* carbon (Fd-3m, #227), complex formed by the H interstitial and the C self-interstitial (H_i–C_i), in its lowest form at each charge: DFT-HSE06 formation energy relative to the unstrained crystal at -1.5% hydrostatic volume strain, charge +1, Fermi energy at the valence band edge 551 meV, formation energy relative to the unstrained crystal at +1.5% hydrostatic volume strain, charge +1, Fermi energy at the valence band edge -536 meV, E_f(ε) − E_f(0) for charge state q = +1 with E_F at the VBM, biaxial strain ε = -2% in the (001) plane, most favorable orientation 844 meV, E_f(ε) − E_f(0) for charge state q = +1 with E_F at the VBM, biaxial strain ε = +2% in the (001) plane, most favorable orientation -1304 meV, change in defect formation energy at -1% strain under uniaxial stress along [110] for charge state +1, most favorable orientation, Fermi level at the VBM 196 meV, change in defect formation energy at +1% strain under uniaxial stress along [110] for charge state +1, most favorable orientation, Fermi level at the VBM -366 meV
* antipolar orthorhombic (Pbca) ZrO2 doped with 9.38 cat.% Pb, charge-compensated by oxygen vacancies on 4.69% of the O sites, stress-free, one quasi-random Zr29Pb3O61 cell: HSE06 on r2SCAN+rVV10 geometries (remark: not checked against measurements) energy relative to the polar o-phase (Pca2_1) -0.5 meV per formula unit
* α-Al2O3 (R-3c), interstitial Al, charge 0, spin 1/2, about C3 symmetry, nucleus: O with 4 Al at 1.83 to 2.02 Å, 3.67 Å from the atom with the most spin, mean of 3 alike: DFT-HSE06 (remark: the state is in doubt) ¹⁷O HFC principal value A_ii (lowest in magnitude) -3.98 MHz, ¹⁷O principal hyperfine coupling constant (middle by magnitude) -4.00 MHz, oxygen-17 hyperfine interaction tensor eigenvalue farthest from zero -5.15 MHz, core-polarisation term of the isotropic ¹⁷O HFCC 0.15 MHz
* reaction Ni(acac)2* → Ni(CH3C(O)CC(CH3)O)(acac)* + H* on Al/Ni-terminated NiAl(110) precovered with 12.2 Al per nm², 1.64 nm² cell, acac: acetylacetonate: harmonic transition-state theory on optB88-vdW//rev-vdW-DF2 (remark: the same calculation in rev-vdW-DF2 missed its lab check on clean surfaces' barriers; may be too fast, as any rise to the separated fragments isn't counted) common logarithm of the reaction probability per molecule striking the surface from the gas at 300 °C 0.0